{"compound": "amorphous B0.38Si0.37Al0.25O0.91N0.51", "method": "DFT-r2SCAN", "remark": "a learned potential made the glass", "static dielectric constant": 6.127}
{"compound": "amorphous TiO2-HfO2-Y2O3 (26.3 mol% HfO2 and 5.3 mol% Y2O3, balance TiO2)", "method": "r²SCAN+rVV10", "remark": "a learned potential made the glass", "density [g/cm³]": 5.549, "Young's modulus [GPa]": 126.541, "mean coordination of the cations": 5.970, "mean bond length [Å]": 2.030, "formation energy [eV/atom]": -3.473}
{"compound": "amorphous Zn0.4In0.34Sn0.26O1.43", "method": "DFT-r2SCAN", "remark": "a learned potential made the glass", "static dielectric constant": 15.260}
{"compound": "amorphous Hf0.1667Si0.1667O0.6667", "system": "iron-for-silicon substitution (Fe_Si), averaged over sites", "method": "DFT-HSE06", "remark": "this method failed its lab check; a learned potential made the glass", "transition level above valence band (+1/0) [eV]": 1.03, "transition level below conduction band (+1/0) [eV]": 4.91, "transition level above valence band (0/-1) [eV]": 1.51, "transition level below conduction band (0/-1) [eV]": 4.43, "transition level above valence band (-1/-2) [eV]": 4.15, "transition level below conduction band (-1/-2) [eV]": 1.79}
{"compound": "amorphous Al2O3-TiO2 (34.2 mol% Al2O3, balance TiO2)", "method": "r²SCAN+rVV10", "remark": "a learned potential made the glass", "electronic dielectric constant": 4.24, "static dielectric constant": 17.7}
{"compound": "amorphous Ni59Co26Hf15", "method": "DFT-r2SCAN", "remark": "a learned potential made the glass; some cells are partly ordered", "density [g/cm³]": 10.5}
{"compound": "amorphous Si0.69H0.31 (ρ = 1.891 g/cm³)", "method": "r²SCAN+rVV10", "remark": "a learned potential made the glass", "Young's modulus [GPa]": 62.214, "mean coordination": 3.981, "mean bond length [Å]": 2.357, "formation energy [eV/atom]": 0.205, "pressure [GPa]": -0.312}
{"compound": "amorphous SnO2-ZnO-HfO2-GeO2 (14 mol% ZnO, 12 mol% HfO2 and 6 mol% GeO2, balance SnO2)", "method": "r²SCAN+rVV10", "remark": "a learned potential made the glass", "Cahill-Pohl minimum thermal conductivity at 300 K [W/(m K)]": 0.96, "Cahill-Pohl minimum thermal conductivity at high temperature [W/(m K)]": 1.1, "longitudinal speed of sound [km/s]": 5.18, "transverse speed of sound [km/s]": 2.65}